KRbCd2Ir2Cl12 [C2] (+2% uniaxial strain along [100]) was studied in HSE06, where its calculated smallest direct gap equals 3.837 eV.